First-principles data

According to rev-vdW-DF2, BaZnSi in P4/nmm has a formation energy of -0.39 eV per atom.
According to r2SCAN+rVV10, rhombohedral MgTeS₃ in R3c has a formation energy of -0.58 eV per atom.
According to GGA-PBEsol, trigonal Ti₃C₂Cl in P3̄m1 has a formation energy of -1.04 eV per atom.
At the r²SCAN level, tetragonal Os₂AlO₆ in P4₂/mnm shows a formation energy of -1.68 eV per atom.
At the r²SCAN level, tetragonal AlC₂P in P4̄m2 shows a formation energy of -0.03 eV per atom.
According to PBE0, rhombohedral MoBO₃ in R3̄c has a formation energy of -2.11 eV per atom.
At the r²SCAN level, hexagonal Hg₃Na in P6₃/mmc shows a formation energy of -0.22 eV per atom.
According to r2SCAN+U, monoclinic NiRb₃O₃ in P2₁/c has a formation energy of -1.26 eV per atom.
At the r²SCAN level, niobium gallium carbide MAX phase shows a formation energy of -0.60 eV per atom.
At the r2SCAN+U level, triclinic V₂Si₂O₇ in P1̄ shows a formation energy of -2.81 eV per atom.
At the HSE06+D3 level, RaSnS3 in Pnma shows a formation energy of -1.32 eV per atom.
According to r2SCAN+U, trigonal CoBaO₂ in P3₁21 has a formation energy of -2.09 eV per atom.
At the HSE level, Nb2O3F3 in Cmm2 shows a formation energy of -2.93 eV per atom.
At the r2SCAN+U level, trigonal MnLiF₃ in P3̄c1 shows a formation energy of -2.97 eV per atom.
According to r2SCAN+rVV10, LiMgPtCd in F-43m has a formation energy of -0.47 eV per atom.
At the r2SCAN+U level, monoclinic VYbCa₃O₅ in Cm shows a formation energy of -3.02 eV per atom.
According to r2SCAN+rVV10, rhombohedral Sn₂BaSb₂ in R3̄m has a formation energy of -0.54 eV per atom.
At the r2SCAN+rVV10 level, zinc-blende ZnPo shows a formation energy of -0.27 eV per atom.
At the r²SCAN level, orthorhombic ordered Cu₂Te₂.₅Se₀.₅ in Pmmn shows a formation energy of -0.01 eV per atom.
At the r2SCAN+rVV10 level, monoclinic Ti₂HfB₆ in C2/m shows a formation energy of -1.10 eV per atom.
According to r²SCAN, orthorhombic GaSbTe in Pnma has a formation energy of -0.31 eV per atom.
According to r²SCAN, tetragonal V₅Nb₃O₂₀ in P4 has a formation energy of -2.64 eV per atom.
At the r²SCAN level, tetragonal Pt₂B in P4₂/mnm shows a formation energy of -0.21 eV per atom.
According to r2SCAN+rVV10, monoclinic ThPt₂Se₂S₂ in C2/c has a formation energy of -1.12 eV per atom.